First-principles data

With r2SCAN meta-GGA, we obtain for vacancy-mediated Be diffusion in tantalum monocarbide (Fm-3m) (substitutional on the Ta site, paired with V_Ta) a Bader charge of Be (in the lowest state) of 1.71 e, a magnetic moment of Be (in the lowest state) of 0 μB, a relaxation volume (in the lowest state) of -4.5 Å³ and a shortest Be-C distance (in the lowest state) of 1.86 Å.
With r2SCAN meta-GGA, we obtain for a vacancy of O next to interstitial H in wurtzite BeO (P63mc) (charge +1, atom: Be with 3 O at 1.58 Å, 1.9 Å from the defect) (remark: the H fills the vacancy) a Bader charge of Be (ground state) of 1.71 e and a change in the Bader charge of Be (from the perfect crystal) of -0.01 e.
With r2SCAN meta-GGA, we obtain for the Si-Be pair (Si_Ga–Be_Ga) in monoclinic gallium(III) oxide (charge 0, on the Ga site with 4 O at 1.84 to 1.87 Å, atom: Be with 4 O at 1.65 to 1.78 Å, part of the defect) a Bader charge of Be (ground state) of 1.75 e.
With r2SCAN meta-GGA, we obtain for vacancy-mediated Be diffusion in Al3Ni2 (P-3m1) (substitutional on the Al site, paired with V_Al) a Bader charge of Be (at the transition state) of 1.37 e, a magnetic moment of Be (at the transition state) of 0 μB, a relaxation volume (at the transition state) of -6.5 Å³, a shortest Be-Ni distance (at the transition state) of 2.31 Å and a shortest Be-Al distance (at the transition state) of 2.65 Å.